Simulation summary

DFT (PBEsol) gives hcp Cu(0001) (12.3 Å thick layer) a ⟨dNN⟩ of 2.523 Å, a film thickness measured between the outermost atomic centers of 10.30 Å and a minimum atomic pair distance r_min of 2.520 Å. DFT (PBEsol) predicts that HfNb2(11-20) (space group No. 164) (4.7 Å thick layer) has a surface energy σ of 2.04 J/m2. PET-MAD-S 1.6 (machine-learned potential) gives the (11-20) surface of In4AlP5 (space group R3m) (6.1 Å film) a surface energy σ of 0.80 J/m2. Stillinger-Weber (force field) gives Cd3Zn2S5(010) (space group No. 8) (8.1 Å thick layer) a surface energy σ of 1.00 J/m2. LAK predicts that a neutral Al antisite on the Sb site in cubic AlSb (Al-rich environment, 32 atoms per supercell) (remark: doubtful: it includes the strain energy of another functional's geometry) has a ΔEf of 2.08 eV. revPBE gives Cd3S2Se(11-20) (space group No. 156) (4.3 Å thick layer) an electron affinity (EA) of 3.59 eV. RPBE gives Ga2AlP2As(11-20) (space group No. 156) (9.8 Å thick layer) an ionization potential (IP) of 5.15 eV. SevenNet-l3i5+D3(BJ) (machine-learned potential) gives BaSrSn2O4 (space group No. 4) an atomic volume of 18.7 Å³/atom. DFT (PBEsol) gives a two-dimensional (2D) nanosheet of HfSnS2Te2 (space group No. 6) (2 layers thick) a DOS within ~0.2 eV of EF of 0.246 states/eV per atom. DFT (LDA) predicts that a neutral vacancy on the As sublattice (site 7 of 7) in Ga3Al4As7 (space group No. 8) (42-atom cell, μi = μi(pure element)) (remark: doubtful: it includes the strain energy of another functional's geometry) has a ΔEf of 4.20 eV. DFT (PBEsol) predicts that In3Al6CN8 (space group P1) (close pair) (remark: doubtful: the reference from which the result counts may be unsound) has a binding energy Eb of the defect pair (negative for attraction) of -0.935 eV. DFT (PBEsol) gives Mn3Sn(0001) (space group No. 194) (6.4 Å thick layer) a net spin moment of 1.48 μB/atom. DFT (PBE) predicts that MgSnO3 (space group R32) (remark: doubtful) has a directionally averaged hole effective mass (harmonic mean) of 2.160 mₑ. vdW-DF-cx predicts that Se at the Sb position in Al3SbAs2 (space group No. 44) (1 out of 5) (remark: doubtful: it includes the strain energy of another functional's geometry) has a substitution energy E_sub of -0.22 eV. DFT (PBE) predicts that L12 YAl3 has a B0 of 76 GPa. In experiments on SiO2 (amorphous), the ionisation energy is 9.4 eV. DFT (r2SCAN) predicts that the (110) surface of beta-cristobalite SiO2 (space group I-42d) (8.9 Å film) has an ionization potential (IP) of 8.52 eV.